Crystal; Case; Functional; Remark; Transition level above valence band of GaAs (+1/-1) [eV]
an As vacancy with added 2 F near the interface of Al2O3 on As-terminated GaAs(001); 0.7 Å into the GaAs from interface 1, the upper As-terminated (001) face of GaAs against Al2O3; TASK; "one site in one model; includes a wider rearrangement of the stack; the defect moves or rebonds away from this site; the same calculation in HSE06 missed its lab check"; 0.78
As vacancy close to the GaAs(110)/HfO2 interface; site 5.0 Å inside GaAs from interface 1, where the upper (110) face of GaAs meets HfO2, with 4 Ga nearest neighbours; TASK; "one site in one model; the same calculation in HSE06 missed its lab check"; 0.66